Task: estimate the result of a mean-field microkinetic model on r2SCAN+rVV10//rev-vdW-DF2 (worse than guessing on published processes) for thermal ALD of RhAl on Al/Rh-terminated RhAl(110) from [RhCl(PF3)2]2, then Al(C2H5)3 (doses: 10 Pa for 2 s then 100 Pa for 10 s, with 5 s purges) (remark: this model missed its lab check; the window may not be saturated; growth from the precursor alone may be false).
Answer: upper bound of the ALD temperature window, 50–400 °C scan 125 °C